Within DFT (PBEsol), η-AuSn4 [Ccce] (+1.6% uniaxial strain along [100], other dimensions held) (remark: doubtful) is found to have an energy relative to the unstrained cell of 1.813 meV/atom.